According to r2SCAN+rVV10//rev-vdW-DF2, CH<sub>2</sub> on Si-terminated CoSi<sub>2</sub>(111) with 5.4 preadsorbed CH<sub>3</sub> per nm² (1.12 nm² surface supercell) (remark: the same calculation in rev-vdW-DF2 missed its lab check on clean surfaces; the surface itself rearranges) has a formation energy with CH<sub>4</sub>(g) and H<sub>2</sub>(g) as reference states of 1.00 eV and an E<sub>ads</sub> − E<sub>ads</sub>(clean surface), positive if weaker of 0.24 eV.

At the r2SCAN + one-dimensional multiphonon theory with HSE06 coupling level, a N<sub>C</sub> center in cubic diamond (C) (spin state with total moment 1 μB for defect charge 0 and 0 μB for defect charge -1) (remark: such values missed their lab check badly, and real capture can be far faster) shows a direct MPE electron capture cross section at 300 K (initial charge 0) of 1.3e-15 cm².